Simulation summary

Hf3Rh2PdAl3 in P-62m, hexagonal, (10-10) face, 12.3 Å slab by BEEF-vdW → density of states within about 0.2 eV of the Fermi energy 0.728 states/eV per atom